First-principles data

We ran r2SCAN meta-GGA on beta-AgMgSb and found that its colour CIELAB (L*) is 75, its colour CIELAB (a*) is 3, its colour CIELAB (b*) is -6 and its colour CIELAB (C*) is 7.
When Cu10LaSr in #47 is calculated with r2SCAN meta-GGA, the colour CIELAB (L*) is 80, the colour CIELAB (a*) is 3, the colour CIELAB (b*) is 6 and the colour CIELAB (C*) is 7.
We ran r2SCAN meta-GGA on Zn6RhCa2 in #164 and found that its colour CIELAB (L*) is 86, its colour CIELAB (a*) is 0.00, its colour CIELAB (b*) is 2 and its colour CIELAB (C*) is 2.
When RhNi2Te4 in #74 is calculated with r2SCAN meta-GGA, the colour CIELAB (L*) is 77, the colour CIELAB (a*) is 1, the colour CIELAB (b*) is 1 and the colour CIELAB (C*) is 1.
When Pt3ZrSc2 in #65 is calculated with r2SCAN meta-GGA, the colour CIELAB (L*) is 78, the colour CIELAB (a*) is -5, the colour CIELAB (b*) is 45 and the colour CIELAB (C*) is 45.
We ran r2SCAN meta-GGA on Cu5Rh5B2 in #216 and found that its colour CIELAB (L*) is 82, its colour CIELAB (a*) is 0.00, its colour CIELAB (b*) is 2 and its colour CIELAB (C*) is 2.
When Rh4FeHfMg2 in #123 is calculated with r2SCAN meta-GGA, the colour CIELAB (L*) is 78, the colour CIELAB (a*) is 0.00, the colour CIELAB (b*) is -2 and the colour CIELAB (C*) is 2.
When Ru3PrB2 in #191 is calculated with r2SCAN meta-GGA, the colour CIELAB (L*) is 73, the colour CIELAB (a*) is 8, the colour CIELAB (b*) is 1 and the colour CIELAB (C*) is 8.
We ran r2SCAN meta-GGA on Ga2Ir7Sr3 in #166 and found that its colour CIELAB (L*) is 84, its colour CIELAB (a*) is 2, its colour CIELAB (b*) is 2 and its colour CIELAB (C*) is 3.
We ran r2SCAN meta-GGA on BaCaSn4 in F-43m and found that its colour CIELAB (L*) is 86, its colour CIELAB (a*) is 2, its colour CIELAB (b*) is 11 and its colour CIELAB (C*) is 11.
When PdBa2O2F2 in #139 is calculated with r2SCAN meta-GGA, the colour CIELAB (L*) is 39, the colour CIELAB (a*) is 0.00, the colour CIELAB (b*) is -11 and the colour CIELAB (C*) is 11.
We ran r2SCAN meta-GGA on Al2Pd2Sr in #129 and found that its colour CIELAB (L*) is 88, its colour CIELAB (a*) is -5, its colour CIELAB (b*) is 9 and its colour CIELAB (C*) is 11.